Computed values

| Compound | Symmetry | Method | ΔH_f [eV/atom] |
|---|---|---|---|
| In2Al | C2/m | SOGGA11 | 0.08 |